Task: estimate the r2SCAN+rVV10 result for HfZn [Pm-3m].
Answer: bulk modulus 130 GPa

Q: What does r2SCAN+U give for CaV4O6 [P21/m]?
A: The bulk modulus is 175 GPa.

Task: estimate the r²SCAN result for MnRh$_4$ [I4/m].
Answer: bulk modulus 229 GPa

Q: What does r²SCAN give for In$_2$NSc$_2$ [R-3m]?
A: The bulk modulus is 91 GPa.

Q: What does r²SCAN give for LiMo$_2$O$_8$Tl$_3$ [P6$_3$mc]?
A: The bulk modulus is 36 GPa.

Q: What does r²SCAN give for CaZrTi2O7 [P-1]?
A: The bulk modulus is 174 GPa.

Task: estimate the r²SCAN result for Mg$_2$N$_4$SiSn [Pmn2$_1$].
Answer: bulk modulus 158 GPa

Task: estimate the r²SCAN result for As$_2$Li$_8$Te [Immm].
Answer: bulk modulus 36 GPa

Task: estimate the r2SCAN+D4 result for PSb [R3m].
Answer: bulk modulus 50 GPa

Q: What does r²SCAN give for Sc6O5 [C2/m]?
A: The bulk modulus is 166 GPa.

Task: estimate the r²SCAN result for Sc$_2$SiTe [P6$_3$/mmc].
Answer: bulk modulus 73 GPa

Q: What does r2SCAN+rVV10 give for AlGeSe [R-3m]?
A: The bulk modulus is 38 GPa.